{"compound": "4H-carborundum", "system": "Cu_Si defect, 4H structure, h site of the Si sublattice, defect charge -2, 1 unpaired e⁻, 1 × 10^20 defects per cm³, scattering by free carriers omitted, mean over directions", "method": "r2SCAN + T-matrix and Boltzmann transport", "remark": "this method missed its lab check on dopants that give free carriers; the defect's scattering is probably a little low; leaves out scattering by the defect's spin or reorientation; rough, as its electronic state depends on the k-points; sensitive to a small gap between the defect's levels", "phonon thermal conductivity kph at 300 K for a Casimir length of 20 nm [W/mK]": 23.1, "phonon thermal conductivity kph at 300 K for a Casimir length of 100 nm [W/mK]": 44.8, "phonon thermal conductivity kph at 300 K for a Casimir length of 1000 nm [W/mK]": 73.2}
{"compound": "wurtzite GaN", "space_group": "P63mc", "system": "interstitial P, neutral, 1 unpaired electron, 1e20 defects/cm³, averaged over directions", "method": "PBEsol (partly with r2SCAN force constants) + T-matrix and Boltzmann transport", "remark": "the same calculation in r2SCAN missed its lab check; leaves out scattering by the defect's spin or reorientation; from a small supercell, whose images affect the defect strongly", "lattice thermal conductivity at 300 K with defect scattering from force-constant changes only (defect mass neglected) [W/mK]": 98.5}
{"compound": "alpha-gallium sesquioxide", "space_group": "R3̄c, rhombohedral", "system": "As_O defect, orientationally averaged, 1×10²⁰ cm⁻³ defects in the +5 charge state, As displaced on relaxation into an interstitial–vacancy-like pair, without phonon–carrier scattering", "method": "HSE06 (partly with r2SCAN force constants) + T-matrix and Boltzmann transport", "remark": "the same calculation in r2SCAN missed its lab check on dopants that give free carriers; rough, as a distortion around the defect is nearly unstable", "LTC at 300 K with the defect modelled solely by its mass difference ΔM [W/mK]": 14.3}
{"compound": "rhombohedral ZnInGaO₄ (IGZO)", "space_group": "R3m, rhombohedral", "system": "Ge_Ga defect, modeled as ordered, q = +1 defects at 1E20/cm³, no phonon scattering by electrons or holes", "method": "PBEsol (partly with r2SCAN force constants) + T-matrix and Boltzmann transport", "remark": "the same calculation in r2SCAN missed its lab check on dopants that give free carriers; the defect's scattering is probably a little low; the real, disordered material conducts heat much less well", "lattice contribution to the thermal conductivity in the c direction at 300 K [W/mK]": 16.5}
{"compound": "AlN (aluminium nitride)", "system": "Ag_Al defect, defect conc. 1E20/cm3, q = +1, 3 unpaired e⁻, directional avg., excl. free-carrier scattering", "method": "HSE06 (partly with r2SCAN force constants) + T-matrix and Boltzmann transport", "remark": "the same calculation in r2SCAN missed its lab check on dopants that give free carriers; leaves out scattering by the defect's spin or reorientation; from a small supercell, whose images affect the defect strongly", "LTC at 300 K with the defect modelled solely by its mass difference ΔM [W/mK]": 147}
{"compound": "C", "space_group": "Fd-3m", "system": "interstitial Cu, charge -2, 1 unpaired electron, no free-carrier scattering, 1e20 defects/cm³", "method": "HSE06 (partly with r2SCAN force constants) + T-matrix and Boltzmann transport", "remark": "the same calculation in r2SCAN missed its lab check on dopants that give free carriers; leaves out scattering by the defect's spin or reorientation; from a small supercell, whose images affect the defect strongly", "lattice thermal conductivity at 300 K with defect scattering from force-constant changes only (defect mass neglected) [W/mK]": 596}